C4H14Br2CoN2O6 (space group P21/c)
functional: r²SCAN
volume per atom: 10.9 Å³/atom

ScAsS4 (space group I-4)
functional: GGA-PBEsol
density ρ: 2.938 g/cm3
mean nearest-neighbour distance: 2.238 Å
a-axis length: 6.023 Å
unit-cell edge length c: 7.733 Å
⟨d⟩ from the Sc site to its 4 NNs: 2.496 Å

Mn4FeCoAl6 (space group Amm2)
functional: GGA-PBEsol
density ρ: 5.684 g/cm3
mean nearest-neighbour distance: 2.465 Å
a-axis length: 5.872 Å
lattice parameter b: 4.044 Å
unit-cell edge length c: 12.21 Å
d_avg (Mn site to first-shell neighbours): 2.644 Å

Sc3FeN (space group Pm-3m)
functional: r²SCAN
D(E) averaged from about 0.2 eV below to about 0.2 eV above EF: 0.649 states/eV per atom
spin polarization near the Fermi level: -10.51 %
Voigt–Reuss–Hill shear modulus: 71.10 GPa
VRH-averaged elastic modulus E: 175.4 GPa
single-crystal elastic constant C11: 196.3 GPa
single-crystal elastic constant C12: 66.49 GPa

Sr2FeO3H (space group Immm)
functional: GGA-PBEsol
D(E) averaged from about 0.2 eV below to about 0.2 eV above EF: 0.556 states/eV per atom
spin polarization near the Fermi level: -77.03 %
highest spin magnetic moment among all atomic sites: 1.781 μB

Sr2MgBi2 (space group Cmc21)
functional: GGA-PBEsol
volume per atom: 34.7 Å³/atom

GaP5 (space group Cc), at p = 6 GPa
functional: rev-vdW-DF2
optical reflectivity at a wavelength of 589 nm: 55.07 %
RI at 589 nm: 4.779
imaginary part of the refractive index at 589 nm: 3.024
RI at 193 nm: 1.198
imaginary part of the refractive index at 193 nm: 2.837

Ag2CuAsSe4 (space group Fmm2)
functional: GGA-PBEsol
D(E) averaged from about 0.4 eV below to about 0.4 eV above EF: 0.441 states/eV per atom
ΔE relative to the I-4 configuration: 24.73 meV per atom

VPd2 (space group Immm), (010) in-plane biaxial strain of +1%
functional: r²SCAN+SOC
D(E) averaged from about 0.2 eV below to about 0.2 eV above EF: 0.824 states/eV per atom
mean Fermi velocity ⟨vF⟩: 3.972 10⁵ m/s

GeTe3 (space group P4/mmm)
functional: GGA-PBEsol
remark: doubtful
D(E) averaged from about 0.2 eV below to about 0.2 eV above EF: 0.409 states/eV per atom
mean Fermi velocity ⟨vF⟩: 10.73 10⁵ m/s

CF4 phase II, at p = 2 GPa
functional: rVV10
remark: doubtful
hole effective mass (harmonic mean over directions): 6.213 mₑ

LuOBr (space group Pmmn)
functional: rVV10
electron effective mass: 0.33 mₑ

zircon GdVO4, uniaxial [001] strain of -1.6%
functional: HSE
highest spin magnetic moment among all atomic sites: 6.843 μB

PbGeAs2 (space group I-42d)
functional: OFR2
E_form: 0.08 eV/atom

LaTlSeTe (space group P-6m2)
functional: HSE
computed band-gap energy: 1.89 eV

Ag3CrH6 (space group C2/m)
functional: HSE
highest spin magnetic moment among all atomic sites: 3.034 μB